First-principles data

We ran r2SCAN+rVV10 on antipolar orthorhombic (Pbca) ZrO2 with Sc on 3.12% of the cation sites and Ta on 3.12% of the cation sites (stress-free, one quasi-random Zr30ScTaO64 cell) and found that its mean net Bader charge of Sc is 2.14 e, its mean net Bader charge of Zr is 2.69 e, its mean net Bader charge of Ta is 3.04 e and its mean net Bader charge of O is -1.34 e.